Formula & Space group & System & experiment & Functional & Remark & Result \\
\hline
filled β-manganese Co$_2$Mo$_3$N & - & - & - & DFT (r2SCAN) & - & crystal density 9.54 g/cm³; energy relative to competing phases 35 meV atom⁻¹; crystal binding energy relative to isolated atoms 5.34 eV/atom; total density of states (TDOS) at E$_F$ 0.73 per eV per atom \\
CdSrGeS$_4$ & Ama2 & - & - & r²SCAN+rVV10 & - & net magnetization 0.0 μB/atom \\
SnCdP$_2$ chalcopyrite & - & - & - & the study of doping limits (r²SCAN, against HSE06's band edges) & - & E$_F$ − E$_V$ at the p-type doping limit 0.15 eV; n-type dopability limit below the conduction-band minimum (CBM) -0.38 eV \\
In3AlP4 & P-43m & Cd on In's site & - & r²SCAN, against HSE06's band edges & - & acceptor transition level relative to the valence band maximum 0.16 eV; trap depth of the deepest defect level, relative to the nearest band edge 0.16 eV \\
Li2CuIn2 & R-3m & (01-18) surface & - & DFT (r2SCAN) & - & surface energy per unit area 0.6 J/m2 \\
Mo$_4$W$_4$V & Fmmm & - & - & DFT (r2SCAN) & - & formation energy -0.1 eV/atom \\
GeAs4Te7 & P-3m1 & neutral Te vacancy & - & r²SCAN+D4 & - & change in net magnetic moment per vacancy 0.00 μB \\
alpha-Sr2VO4 & I4/mmm & (001) surface, on: anion & - & r²SCAN+U & - & ΔE$_{ads}$ (CH$_3$, anion site) 1.30 eV \\
orthorhombic GeS & Pnma & - & density 4.24 g/cm³ (orthorhombic, single crystal, calculated from X-ray cell) & r²SCAN+D4 & - & crystal density 4.09 g/cm³; energy relative to competing phases 16 meV atom⁻¹ \\
AlGaZnO$_4$ (201) surface & Cmcm & - & - & DFT (r2SCAN) & may be polar & surface energy per unit area 1.3 J/m2 \\
HfTaAl6 & P4/mmm & - & - & DFT-PBEsol & - & G 102 GPa; elastic modulus (E) 240 GPa \\
Ti$_3$CO (110) surface & C2/c & - & - & DFT (r2SCAN) & - & vacuum work function 3.0 eV \\
SrRh & R-3m & - & - & DFT (r2SCAN) & the magnetic order is undecided & net magnetization 0.0 μB/atom \\
Cr$_4$Sn$_3$RuP$_8$O$_{32}$ & Cm & - & - & r²SCAN+U & - & crystal density 4.22 g/cm³; energy relative to competing phases 120 meV atom⁻¹; total density of states (TDOS) at E$_F$ 0.21 per eV per atom \\
Mg3TeO6 & R3 & - & - & NEVPT2 & - & Ni²⁺ ³T_2 absorption band energy 1.059 eV; Ni²⁺ ³T_1(F) absorption band energy 1.81 eV; Ni²⁺ ³T_1(P) band position 3.38 eV \\
Sn$_2$InCo$_3$ & P6/mmm & - & - & DFT (r2SCAN) & - & atomic volume 17 Å³ per atom \\
ZnRbP & P6$_3$/mmc & - & - & DFT (r2SCAN) & - & formation energy -0.6 eV/atom \\
TiW3 & Fm-3m & compare: mixture & - & PBEsol against the same mixture relaxed again & - & energy above the competing phase assemblage at the GGA-PBEsol level 24 meV atom⁻¹ \\
BiAg$_3$Se$_3$ (10$\bar{1}$0) surface & P$\bar{3}$1m & - & - & r²SCAN+rVV10 & perhaps lowered by a distortion & surface energy per unit area 0.5 J/m2 \\
Ruddlesden–Popper Sr3Ti2O7 & I4/mmm & (001) surface & - & band alignment in G0W0 (on r²SCAN's bands) & - & ionization energy (G0W0) 4.96 eV \\
full-Heusler AlMnCo$_2$ (210) surface & - & - & - & DFT (r2SCAN) & - & surface energy per unit area 2.4 J/m2 \\
La$_2$LiS$_3$ & C2/m & - & - & DFT (r2SCAN) & 96% if the elements aren't told apart & fraction of the Wulff shape covered by the predominant {hkl} family 64 % \\
W$_2$Li$_2$O$_7$ (001) surface & P$\bar{1}$ & - & - & the study of adsorption in HSE06+D4 (starting from r²SCAN's structures) & - & energy of adsorption of OH from the D4-corrected HSE06 hybrid functional 2.45 eV \\
ordered Ba$_{0.25}$Ca$_{0.75}$Ti$_2$F$_{10}$ (111) surface & Cm & - & - & DFT (r2SCAN) & perhaps lowered by a distortion & surface energy per unit area 0.2 J/m2 \\
Rh$_3$B & Pnma & - & - & DFT (r2SCAN) & - & formation energy -0.2 eV/atom \\
Hf8C2N3 & C2/m & (101) surface & - & DFT (r2SCAN) & - & surface energy per unit area 2.3 J/m2 \\
Sc2PdIn & P4/mmm & - & - & DFT (r2SCAN) & - & formation energy -0.7 eV/atom \\
In$_3$Te$_2$ (0001) surface & R$\bar{3}$m & - & - & r²SCAN+rVV10 & - & surface energy per unit area 0.4 J/m2 \\
CoMoTi$_4$ (11$\bar{2}$0) surface & P3m1 & slab: large & - & DFT (r2SCAN) & - & DFT-r2SCAN adsorption energy of atomic hydrogen -1.13 eV; DFT-r2SCAN adsorption energy of atomic nitrogen -3.07 eV; r2SCAN adsorption energy of H relative to that of N 1.94 eV \\
In$_{23}$Sc$_8$Ca & P4/mmm & - & - & DFT (r2SCAN) & - & net magnetization 0.0 μB/atom \\
In2SnO5 & Cmcm & - & - & hybrid DFT (HSE06) & - & formation energy -1.6 eV/atom \\
Al$_7$Ag$_2$Ca$_3$ (01$\bar{1}$5) surface & R$\bar{3}$m & - & - & DFT (r2SCAN) & - & surface energy per unit area 1.1 J/m2 \\